Calculated properties

rhombohedral SbAlO₃ (R3m, #160) was studied in DFT-HSE06, where its calculated band gap equals 4.29 eV.